Simulation summary

DFT-HSE06 gives a neutral Sn antisite on the Au site (4-fold site) in AlAu2BaSn in P4/nmm, No. 129 (relative to the pure elements, supercell of 30 atoms) (remark: doubtful: it includes the strain energy of another functional's geometry) a defect formation energy of 0.44 eV.

BEEF-vdW predicts that the (100) surface plane of Hf2In3Mg in Cmmm, No. 65 (6.2 Å thick) has a density of states within about 0.2 eV of the Fermi level of 0.760 states/eV per atom.

N12 gives the (11-20) surface plane of AgAu6Sn8 in R-3, No. 148 (8.1 Å thick) (remark: doubtful) a density of states within about 0.2 eV of the Fermi level of 0.416 states/eV per atom.

HISS gives the (110) surface plane of Fe5ScTa4 in P4/mmm, No. 123 (6.4 Å thick) (remark: doubtful) a work function of 4.45 eV.